With optB88-vdW//rev-vdW-DF2, we obtain for iodine transfer from adsorbed SiI$_{3}$N(C(CH$_{3}$)(NCH$_{3}$))(CH$_{3}$) to the Si-terminated (111) face of CoSi$_{2}$ (forming SiI$_{2}$N(C(CH$_{3}$)(NCH$_{3}$))(CH$_{3}$)* + I*) (remark: the same calculation in rev-vdW-DF2 missed its lab check; a lower, chelated state may have been missed) an activation barrier from the adsorbed reactant of 0.21 eV.
With ωB97X-D3(BJ), we obtain for the gas-phase oxidative addition RhCp + Si2H6 → Rh(SiH3)2Cp a Hirshfeld charge on the Rh in the product of 0.24 e.
Calculations on SiH$_{2}$OH adsorbed on the Mo(110) surface with r2SCAN+rVV10//rev-vdW-DF2 (remark: the same calculation in rev-vdW-DF2 missed its lab check; some starts fell apart, so it may be short-lived) yield a formation energy (against H2O(g), SiH4(g) and H2(g)) of -3.18 eV.
Calculations on a 2-atom Al cluster on single-layer hexagonal BN (most stable of the structures adsorbed flat) with r2SCAN+rVV10 yield a shortest Al-Al distance within the cluster of 2.70 Å, a shortest distance to a surface N atom of 2.83 Å, a net Bader charge on the cluster of 0.10 e, a net Hirshfeld spin moment on the cluster of 1.7 μB and an adhesion energy against the free cluster frozen in this shape (positive if bound) of 0.53 eV.
Calculations on polar orthorhombic (Pca21) ZrO2 with Al on 6.25% of the cation sites and compensating vacancies on 1.56% of the O sites ((001) film at -1% biaxial strain, one quasi-random Zr30Al2O63 cell, uniform polarization reversal through the tetragonal structure) with HSE06 on r2SCAN+rVV10 geometries yield a calculated band gap (at the transition state) of 5.1 eV.
With r2SCAN ΔSCF on r2SCAN+rVV10 geometries, we obtain for an O atom (in N2O; bonded to N, and to Si of the surface) of reacted N2O (turned into CH3N2O (with CH3 from the slab, on Si)) on CH$_{3}$-capped (101) facet of SiO$_{2}$ in the α-cristobalite phase with 4.9 Si–CH$_{3}$ bonds per nm² (coverage = 0.61/nm2) (remark: not checked against measurements; other products may be lower) a core-level O 1s binding-energy shift (relative to O bonded to N in gaseous N2O) of -4.85 eV, an initial-state part of the O 1s shift (relative to O bonded to N in gaseous N2O) of -2.29 eV and a final-state (screening) part of the O 1s shift (relative to O bonded to N in gaseous N2O) of -2.56 eV.
With rev-vdW-DF2, we obtain for an ordered monolayer of the phosphonic acid C11H26NO3P (R-PO(OH)2 → RPO3H* + ½ H2, R = 11-aminoundecyl) on Ru(0001) (clean surface) (packing density 3.17 molecules/nm², 1 per supercell) (remark: this kind of calculation missed its lab check; such changes were mostly too negative) a change in work function on coating of -2.63 eV.
Calculations on the gas-phase reaction Ti(MeCp)Cl3 → Ti(MeCp)Cl2 + Cl with a collision-limit estimate on ωB97M-V//PBE0-D3(BJ) (remark: not checked against measurements) yield a log10 of an upper bound on the high-pressure rate constant in s⁻¹ (200 °C) of -19.2, a log10 of an upper bound on the high-pressure rate constant in s⁻¹ (300 °C) of -12.8 and a log10 of an upper bound on the high-pressure rate constant in s⁻¹ (400 °C) of -8.4.
Calculations on a Ga atom (bonded to 4 O; to 5 O without the defect; 2.27 Å from the defect) at an O vacancy (charge +2; the missing O was bonded to 3 Ga and 1 Zn; nearest metals Ga at 2.1 Å, Ga at 2.3 Å, Ga at 2.8 Å, Zn at 2.9 Å and Ga at 3.1 Å) in non-crystalline Ga-Zn oxide of metal composition Ga:Zn = 5:1 with LAK on r2SCAN geometries (remark: such values missed their lab check; a learned potential made the glass; includes a lasting rearrangement of the glass) yield a quadrupole coupling C_Q of ⁷¹Ga of 14.7 MHz.
Calculations on an O atom (bonded to 1 Ga and 2 Zn; 3.19 Å from the defect) at interstitial H (charge +1; as a hydroxyl; nearest metals Zn at 2.4 Å, Zn at 2.4 Å, Zn at 2.5 Å, Ga at 2.6 Å and Ga at 2.7 Å) in non-crystalline Ga-Zn oxide of metal composition Ga:Zn = 1:1 with LAK on r2SCAN geometries (remark: such values missed their lab check; a learned potential made the glass; includes a lasting rearrangement of the glass) yield a quadrupole coupling C_Q of ¹⁷O of 5.32 MHz.
With r2SCAN+rVV10, we obtain for a free-standing (001) film of 6 cation layers cut from polar orthorhombic (Pca21) HfO2 (polar axis c, bare, faces named by its polarization as cut) (remark: not checked against measurements; the film left that phase as it relaxed, and what it became depends on the search) a mean cation Bader charge in cation layer 1 (counted from the polarization's positive face) of 2.59 e, a mean cation Bader charge in cation layer 2 (counted from the polarization's positive face) of 2.65 e, a mean cation Bader charge in cation layer 3 (counted from the polarization's positive face) of 2.65 e, a mean cation Bader charge in cation layer 4 (counted from the polarization's positive face) of 2.65 e, a mean cation Bader charge in cation layer 5 (counted from the polarization's positive face) of 2.65 e and a mean cation Bader charge in cation layer 6 (counted from the polarization's positive face) of 2.59 e.
With RPBE on r2SCAN geometries, we obtain for Ni impurity in rhenium (space group P6$_{3}$/mmc) (remark: the same calculation in r2SCAN missed its lab check on differences between solutes) an equilibrium activation energy of diffusion by vacancies, from its most stable site of 4.84 eV.
Calculations on a surface O atom (bonded to 2 Zr, and to W of the adsorbate; 0.1 Å above the adsorbate-free surface's top heavy atom) beside reacted WF6 (split into F5W (on O and Zr) and F (on Zr)) on clean monoclinic ZrO$_{2}$($\bar{1}$11) slab (coverage = 0.75/nm2) with r2SCAN ΔSCF on r2SCAN+rVV10 geometries (remark: its lab check passed, but had no case like this; other products may be lower) yield a core-level O 1s binding energy (from the vacuum level of the adsorbate-free surface, calibrated to one measured line) of 535.59 eV, a core-level O 1s binding-energy shift (relative to the substrate's own line) of 0.44 eV, an initial-state part of the O 1s shift (relative to the substrate's own line) of 0.21 eV and a final-state (screening) part of the O 1s shift (relative to the substrate's own line) of 0.23 eV.
With transition-state theory on HSE06-D3(BJ)//r2SCAN+rVV10, we obtain for the reaction O-H* + MoO2(acac)2 → O-MoO2(acac)* + Hacac (MoO2(acac)2 = bis(acetylacetonato)dioxomolybdenum) on OH-terminated a-MoO$_{3}$ (4.1 OH/nm²) as a model for molybdenum native oxide (1.46 nm² slab cell, gas phase at 10 Pa) (remark: r2SCAN+rVV10 missed its lab check on sticking probabilities; a structure isn't fully relaxed; from a constrained structure, not a true saddle; one patch of a glass that a learned potential made; with estimated vibrations) a log10 of the net rate per site in s⁻¹, ignoring competing reactions (150 °C) of -7.4, a log10 of the net rate per site in s⁻¹, ignoring competing reactions (250 °C) of -4.0, a log10 of the net rate per site in s⁻¹, ignoring competing reactions (350 °C) of -3.6 and a log10 of the net rate per site in s⁻¹, ignoring competing reactions (450 °C) of -3.6.
Calculations on the point defect $\mathrm{Pt_{i}}$ in c-elemental silicon (charge +1, spin 1/2, about C2h symmetry, nucleus: Si with 4 Si at 2.36 to 2.37 Å, 5.96 Å from the atom with the most spin, mean of 4 alike) with DD-PBE0 on HSE06 geometries (remark: probably depends on the cell's size; the isotropic part lacks core polarization) yield an isotropic ²⁹Si hyperfine coupling a of -2.03 MHz and an axial ²⁹Si hyperfine coupling b (A∥ = a + 2b) of -1.93 MHz.
Calculations on oxygen-vacancy–fluorine complex near the interface of an amorphous HfO$_{2}$ film on amorphous In$_{3}$GaZn$_{2}$O$_{8}$ (in the amorphous In$_{3}$GaZn$_{2}$O$_{8}$, 2.9 Å away from interface 1) with HISS (remark: one site in one model; includes a wider rearrangement of the stack; a lower structure may be missing; not checked against measurements) yield a passivation reaction energy (negative if exothermic) exchanging atoms with F2 molecules (Fermi level at mid-gap of amorphous In3GaZn2O8) of -3.20 eV and a passivation reaction energy (negative if exothermic) from HF, releasing 1/2 H2 (Fermi level at mid-gap of amorphous In3GaZn2O8) of -0.16 eV.
With LAK ΔSCF on r2SCAN geometries, we obtain for an O atom (neighbours Zn at 1.87 Å (which has 4 O), In at 2.03 Å (5 O), In at 2.14 Å (6 O); 2.9 Å from the defect) at an O vacancy (charge +2; the missing O was bonded to 2 In and 1 Ga; nearest metals In at 2.2 Å, Ga at 2.5 Å, Zn at 3.2 Å, Zn at 3.3 Å and In at 3.3 Å) in amorphous multicomponent oxide with In, Ga and Zn cations in a mole ratio of 5:1:6 (remark: not checked against measurements; a learned potential made the glass; includes a lasting rearrangement of the glass; without the cell's charged background, about 0.2 eV higher per unit of positive charge) a core-level O 1s binding-energy shift (relative to its element's mean in the defect-free film) of -0.06 eV.
With HSE06, we obtain for the point defect $\mathrm{C_{i}}$ in β-trisilicon tetranitride (space group P6$_{3}$/m) (charge 0, spin 1, about Cs symmetry, nucleus: N with 1 C at 1.40 Å, part of the defect and with the most spin) a net p spin on the atom (in its PAW sphere) of 1.032 electrons.
Calculations on monolayer SnS in the SnS-type structure (nonpolar phase at the polar phase's lattice constants, under -1% biaxial strain) with GGA-PBEsol (remark: not checked against measurements) yield an energy relative to the polar form of 0.18 meV per 4-atom cell.
With ωB97M(2)//PBE0-D3(BJ), we obtain for the gas-phase reaction Bi(iPr)3 → Bi(iPr)2 + iPr (remark: not checked against measurements) a bond dissociation enthalpy at 298 K of 193.5 kJ/mol.
With ωB97M-V//ωB97X-D3(BJ), we obtain for the gas-phase reaction Zn(CH$_{3}$)$_{2}$ + HCl → Zn(CH$_{3}$)Cl + CH$_{4}$ (remark: this method missed its lab check on activation energies) an activation enthalpy at 298 K (from separated reactants, singlet path) of 32.7 kJ/mol.
Calculations on the point defect $\mathrm{Mn_{Si}}$ in sinoite (disilicon dinitride oxide) (energetically preferred configuration in each charge state) with DD-r2SCAN (remark: not checked against measurements) yield a relaxation volume (charge -1, Fermi level at the valence band top) of 10.3 Å³ and a relaxation volume (charge -1, Fermi level at the conduction band bottom) of 0.2 Å³.
Calculations on a free-standing (111) slab of monoclinic (P21/c) Hf$_{0.5}$Zr$_{0.5}$O$_{2}$ with 3 cation layers (alternating Hf/Zr planes, optimized in-plane lattice constants, areas from the as-cut cell, no adsorbates) with r2SCAN+rVV10 (remark: this method missed its lab check) yield a change from the bulk in the spacing between cation layers 1 and 2 (counted from the surface, mean of both faces) of 1.6 %.
Calculations on the point defect $\mathrm{Cd_{Al}}$ in alpha-aluminium oxide (charge state -1, free-carrier scattering neglected, directionally averaged) with HSE06 (partly with r2SCAN force constants) + T-matrix and Boltzmann transport (remark: the same calculation in r2SCAN missed its lab check on dopants that give free carriers; the defect's scattering is probably a little low; may not be converged in the phonon mesh) yield a lattice thermal conductivity at 300 K (1e17 defects/cm³) of 37.3 W/(m K), a lattice thermal conductivity at 300 K (1e18 defects/cm³) of 37.0 W/(m K), a lattice thermal conductivity at 300 K (1e19 defects/cm³) of 35.0 W/(m K), a lattice thermal conductivity at 300 K (1e20 defects/cm³) of 26.8 W/(m K) and a lattice thermal conductivity at 300 K (1e21 defects/cm³) of 12.8 W/(m K).
With PBEsol on HSE06 geometries, we obtain for the $\mathrm{O_{C}}$–$\mathrm{V_{C}}$ complex in cubic diamond (carbon) (q = -2, S = 1, approx. Cs point group) a net spin on all the C atoms of 1.98 electrons and a net spin on all the O atoms of 0.02 electrons.
Calculations on L10 TiGa (space group P4/mmm) with RPBE yield a lattice constant a of 2.844 Å and a lattice constant c of 4.008 Å.
With B2GP-PLYP-D3(BJ)//ωB97X-D3(BJ), we obtain for the electron-induced dipolar dissociation of gaseous Ta(SH)$_{4}$ into Ta(SH)$_{3}$⁺ and SH⁻ (remark: not checked against measurements) a thermochemical threshold energy at 0 K of 8.60 eV.
With r2SCAN-D4//ωB97X-D3(BJ), we obtain for a ligand-exchange intermediate for AlH(CH$_{3}$)$_{2}$(g) + BH$_{3}$(g) → AlH$_{2}$(CH$_{3}$)(g) + BH$_{2}$CH$_{3}$(g) (singlet, both breaking and forming bonds present) (remark: not checked against measurements) an enthalpy at 298 K relative to the separated reactants of -148.7 kJ/mol.
With RPBE on r2SCAN geometries, we obtain for the antiphase boundary on (111) in Ni3Ga (space group Pm-3m) (with a shift of 1/2[1-10], after sliding sideways from the ideal structure) (remark: the same calculation in r2SCAN missed its lab check) a fault energy of 72.0 mJ/m².
With LAK on r2SCAN geometries, we obtain for a Zn atom (neighbours O at 1.86, 1.90 and 1.97 Å; nearest metal Ga at 2.83 Å; 2.01 Å from the defect) at an O vacancy (charge +1; the missing O was bonded to 1 In, 1 Ga and 1 Zn; nearest metals Ga at 1.7 Å, Zn at 2.0 Å, In at 2.1 Å, In at 3.3 Å and Zn at 3.4 Å) in amorphous multicomponent oxide with In, Ga and Zn cations in a mole ratio of 2:1:2 (remark: not checked against measurements; a learned potential made the glass; the structure isn't a minimum in HSE06; the isotropic part lacks core polarization; this form is never the stable one in HSE06) an isotropic ⁶⁷Zn hyperfine coupling of 8.2 MHz, a principal ⁶⁷Zn hyperfine value (smallest in size) of -2.3 MHz, a principal ⁶⁷Zn hyperfine value (middle in size) of 4.4 MHz and a principal ⁶⁷Zn hyperfine value (largest in size) of 22.5 MHz.
With HSE06-D3//r2SCAN+rVV10, we obtain for CHF$_{3}$ on fluorinated wurtzite ZnO(10$\bar{1}$0) with 11.9 F/nm² (non-dissociative adsorption, θ = 0.75 nm⁻²) (remark: not checked against measurements; the surface is metastable, as it has a lower form) an adsorption energy (negative if bound) of -0.26 eV.
With r2SCAN-D4//ωB97X-D3(BJ), we obtain for the gas-phase dissociation InMe(NMe2) → InMe + NMe2 (remark: not checked against measurements) a bond dissociation energy at 0 K of 1.06 eV.